{"formula": "polar orthorhombic (Pca21) HfO2 with Si on 3.12% of the cation sites and Sn on 3.12% of the cation sites", "case": "fully relaxed, one Hf30SiSnO64 SQS, uniform switching through the tetragonal P4_2/nmc structure", "xc": "r²SCAN+rVV10", "remark": "not checked against measurements; the tetragonal structure is distorted", "ferroelectric switching energy barrier [meV per formula unit]": 46.5, "ΔE(reversed − initial), same dopant site occupancy [meV per formula unit]": 3.2, "ferroelectric polarization Ps along c, half of the total reversal 2P_s [μC/cm²]": 48.9}
{"formula": "Er-doped polar orthorhombic Hf0.5Zr0.5O2 (Pca2₁) with Er on 6.25% of cation sites and charge-compensating vacancies on 1.56% of O sites", "case": "uniform switching through the tetragonal structure, (001) film, ε_biax = -2%, one quasirandom Hf15Zr15Er2O63 cell", "xc": "PBEsol", "remark": "not checked against measurements", "ferroelectric switching energy barrier [meV per formula unit]": 41.2, "ΔE(reversed − initial), same dopant site occupancy [meV per formula unit]": 15.1, "ferroelectric polarization Ps along c, half of the total reversal 2P_s [μC/cm²]": 54.8}
{"formula": "HfO2 (Pca2₁) doped with Ce at 12.5% of the cation sublattice", "case": "(111) layer under equibiaxial strain of 0%, one Hf28Ce4O64 special quasi-random cell, domain-wall-free switching through Pbcm with oxygen displaced across the cation layers", "xc": "r²SCAN+rVV10", "remark": "not checked against measurements", "ferroelectric switching energy barrier [meV per formula unit]": 164.7, "ΔE(reversed − initial), same dopant site occupancy [meV per formula unit]": -0.3, "ferroelectric polarization Ps along c, half of the total reversal 2P_s [μC/cm²]": 71.2, "spontaneous polarisation normal to the film surface, Ps,⊥ [μC/cm²]": 41.5}
{"formula": "wurtzite Al0.75Sc0.25N with C on 4.17% of the anion sites and O on 4.17% of the anion sites", "case": "stress-free, one quasi-random Al36Sc12C2N44O2 cell, uniform polarization reversal through the layered hexagonal structure", "xc": "PBEsol", "remark": "not checked against measurements", "ferroelectric switching energy barrier [meV per formula unit]": 81.5, "ΔE(reversed − initial), same dopant site occupancy [meV per formula unit]": 3.4, "ferroelectric polarization Ps along c, half of the total reversal 2P_s [μC/cm²]": 108.0}
{"formula": "polar orthorhombic (Pca21) Hf0.5Zr0.5O2", "case": "(101) film at 0% biaxial strain, one quasi-random Hf16Zr16O64 cell, uniform polarization reversal with the polar and spacer layers swapping roles", "xc": "r2SCAN", "remark": "not checked against measurements; another path to the same state is lower", "ferroelectric switching energy barrier [meV per formula unit]": 55.8}
{"formula": "polar orthorhombic (Pca21) ZrO2 with Zn on 3.12% of the cation sites and W on 3.12% of the cation sites", "case": "σ = 0, one Zr30ZnWO64 SQS supercell, coherent polarization reversal with polar/spacer layer exchange", "xc": "r²SCAN+rVV10", "remark": "not checked against measurements; the band's highest image may be no saddle; another path to the same state is lower", "ferroelectric switching energy barrier [meV per formula unit]": 86.9}
{"formula": "wurtzite-type GaN with beryllium substituted on 25% and tin on 25% of the cation sites", "case": "stress-free, single Ga24Be12Sn12N48 special quasirandom structure, collective polarization reversal through the hexagonal-BN-like intermediate", "xc": "PBEsol", "remark": "not checked against measurements", "ferroelectric switching energy barrier [meV per formula unit]": 342.7, "ΔE(reversed − initial), same dopant site occupancy [meV per formula unit]": 11.8, "ferroelectric polarization Ps along c, half of the total reversal 2P_s [μC/cm²]": 132.7}
{"formula": "wurtzite polymorph of AlN with As substituting for 4.17 of every 100 anions", "case": "lowest unconstrained ferroelectric switching pathway identified for 48 f.u., Al48N46As2 supercell, zero external stress", "xc": "r2SCAN", "remark": "not checked against measurements", "ferroelectric switching energy barrier [meV per formula unit]": 91.8}
{"formula": "w-Al0.67Sc0.33N:(Hf,C) with Hf substituting 2.08% of cations and C substituting 2.08% of anions", "case": "zero stress, single Al31Sc16HfCN47 SQS, lowest-energy unconstrained switching path found, 48 f.u. reversed", "xc": "HSE06 on r²SCAN+rVV10 geometries", "remark": "not checked against measurements", "ferroelectric switching energy barrier [meV per formula unit]": 62.6}
{"formula": "polar orthorhombic (Pca21) HfO2 with Pr on 6.25% of the cation sites and compensating vacancies on 1.56% of the O sites", "case": "stress-free, one quasi-random Hf30Pr2O63 cell, lowest unconstrained path found for polarization reversal in 32 formula units", "xc": "r2SCAN", "remark": "not checked against measurements", "ferroelectric switching energy barrier [meV per formula unit]": 51.3}
{"formula": "Sr-doped polar orthorhombic HfO2 (Pca2₁) with Sr on 6.25% of cation sites and charge-compensating vacancies on 3.12% of O sites", "case": "(111) film, +2% biaxial strain, Hf30Sr2O62 SQS cell, homogeneous polarization switching with polar and spacer layers interchanged", "xc": "r2SCAN", "remark": "not checked against measurements; the polar phase is strongly distorted", "ferroelectric switching energy barrier [meV per formula unit]": 45.9, "ΔE(reversed − initial), same dopant site occupancy [meV per formula unit]": 32.1, "ferroelectric polarization Ps along c, half of the total reversal 2P_s [μC/cm²]": 30.3}
{"formula": "wurtzite-type AlN with gallium substituted on 4.17% and gadolinium on 4.17% of the cation sites", "case": "zero stress, single Al44Ga2Gd2N48 SQS, lowest-energy unconstrained switching path found, 48 f.u. reversed", "xc": "r²SCAN+rVV10", "remark": "not checked against measurements", "ferroelectric switching energy barrier [meV per formula unit]": 87.2}
{"formula": "Sc-doped polar orthorhombic Hf0.25Zr0.75O2 (Pca2₁) with Sc on 12.5% of cation sites and charge-compensating vacancies on 3.12% of O sites", "case": "zero stress, single Zr21Hf7Sc4O62 SQS, lowest-energy unconstrained switching path found, 32 f.u. reversed", "xc": "PBEsol", "remark": "not checked against measurements; its saddle is one of uniform reversal", "ferroelectric switching energy barrier [meV per formula unit]": 11.7}
{"formula": "Sc-doped polar orthorhombic HfO2 (Pca2₁) with Sc on 6.25% of cation sites and charge-compensating vacancies on 1.56% of O sites", "case": "(001) film, -2% biaxial strain, Hf30Sc2O63 SQS cell, homogeneous polarization switching with polar and spacer layers interchanged", "xc": "PBEsol", "remark": "not checked against measurements", "ferroelectric switching energy barrier [meV per formula unit]": 67.2, "ΔE(reversed − initial), same dopant site occupancy [meV per formula unit]": 17.7, "ferroelectric polarization Ps along c, half of the total reversal 2P_s [μC/cm²]": 55.9}
{"formula": "wurtzite AlN with Mg on 16.7% of the cation sites and Hf on 16.7% of the cation sites", "case": "(0001) film at 0% biaxial strain, one quasi-random Al32Mg8Hf8N48 cell, uniform polarization reversal through the layered hexagonal structure", "xc": "r2SCAN", "remark": "not checked against measurements", "ferroelectric switching energy barrier [meV per formula unit]": 263.4, "ΔE(reversed − initial), same dopant site occupancy [meV per formula unit]": -5.8, "ferroelectric polarization Ps along c, half of the total reversal 2P_s [μC/cm²]": 116.7}
{"formula": "wurtzite AlN with Ca on 16.7% of the cation sites and Hf on 16.7% of the cation sites", "case": "(0001) film at -2% biaxial strain, one quasi-random Al32Ca8Hf8N48 cell, uniform polarization reversal through the layered hexagonal structure", "xc": "r²SCAN+rVV10", "remark": "not checked against measurements", "ferroelectric switching energy barrier [meV per formula unit]": 447.6, "ΔE(reversed − initial), same dopant site occupancy [meV per formula unit]": -15.5, "ferroelectric polarization Ps along c, half of the total reversal 2P_s [μC/cm²]": 123.7}